With r2SCAN+rVV10, we obtain for polar orthorhombic (Pca21) ZrO2 with In on 6.25% of the cation sites and compensating vacancies on 1.56% of the O sites ((001) film at +2% biaxial strain, one quasi-random Zr30In2O63 cell, uniform polarization reversal with the polar and spacer layers swapping roles) (remark: this method missed its lab check; the path passes a structure below both polar states; real films switch at far lower fields) an intrinsic coercive field from the path's steepest slope (forward) of 23.5 MV/cm and an intrinsic coercive field from the path's steepest slope (backward) of 19.9 MV/cm. With r²SCAN, we obtain for cation–anion codoped Pca2₁ ZrO2 (Al on 3.12% of cation sites, H on 1.56% of anion sites) (stress-free, one quasi-random Zr31AlO63H cell, uniform polarization reversal through the tetragonal structure) (remark: the same calculation in r2SCAN+rVV10 missed its lab check; real films switch at far lower fields) an intrinsic coercive field from the path's steepest slope (forward) of 9.0 MV/cm and an intrinsic coercive field from the path's steepest slope (backward) of 6.4 MV/cm. With GGA-PBEsol, we obtain for Al,Mo-codoped polar orthorhombic HfO2 (Pca2₁) with 6.25% Al and 3.12% Mo on the cation sites (stress-free, one quasi-random Hf29Al2MoO64 cell, uniform polarization reversal with oxygen crossing the cation planes, through Pbcm) (remark: the same calculation in r2SCAN+rVV10 missed its lab check; real films switch at far lower fields) an intrinsic coercive field from the path's steepest slope (forward) of 16.4 MV/cm and an intrinsic coercive field from the path's steepest slope (backward) of 15.2 MV/cm. Calculations on polar o-phase Hf0.5Zr0.5O2 (Pca21, No. 29) with anion-site fractions of 1.56% N and 1.56% F (stress-free, one quasi-random Hf16Zr16O62NF cell, uniform polarization reversal with oxygen crossing the cation planes, through Pbcm) with r2SCAN+rVV10 (remark: this method missed its lab check; real films switch at far lower fields) yield an intrinsic coercive field from the path's steepest slope (forward) of 16.2 MV/cm and an intrinsic coercive field from the path's steepest slope (backward) of 16.3 MV/cm. Calculations on cation–anion codoped Pca2₁ Hf0.5Zr0.5O2 (Al on 6.25% of cation sites, H on 3.12% of anion sites) (stress-free, one quasi-random Hf15Zr15Al2O62H2 cell, uniform polarization reversal through the tetragonal structure) with LDA (remark: the same calculation in r2SCAN+rVV10 missed its lab check; real films switch at far lower fields) yield an intrinsic coercive field from the path's steepest slope (forward) of 8.3 MV/cm and an intrinsic coercive field from the path's steepest slope (backward) of 7.4 MV/cm. With r²SCAN, we obtain for Zn and Hf co-doped wurtzite AlN (16.7% and 16.7% of cation sites, respectively) ((0001) film at 0% biaxial strain, one quasi-random Al32Zn8Hf8N48 cell, uniform polarization reversal through the layered hexagonal structure) (remark: the same calculation in r2SCAN+rVV10 missed its lab check; real films switch at far lower fields) an intrinsic coercive field from the path's steepest slope (forward) of 27.8 MV/cm and an intrinsic coercive field from the path's steepest slope (backward) of 27.7 MV/cm. Calculations on polar orthorhombic (Pca21) HfO2 with N on 3.12% of the anion sites and F on 3.12% of the anion sites (stress-free, Hf32O60N2F2 cell, uniform polarization reversal with oxygen crossing the cation planes, through Pbcm) with r2SCAN+rVV10 (remark: this method missed its lab check; real films switch at far lower fields) yield an intrinsic coercive field from the path's steepest slope (forward) of 19.9 MV/cm and an intrinsic coercive field from the path's steepest slope (backward) of 19.1 MV/cm. Calculations on polar orthorhombic (Pca21) ZrO2 with La on 6.25% of the cation sites and W on 3.12% of the cation sites (stress-free, one quasi-random Zr29La2WO64 cell, uniform polarization reversal through the tetragonal structure) with r2SCAN+rVV10 (remark: this method missed its lab check; real films switch at far lower fields) yield an intrinsic coercive field from the path's steepest slope (forward) of 6.1 MV/cm and an intrinsic coercive field from the path's steepest slope (backward) of 8.1 MV/cm.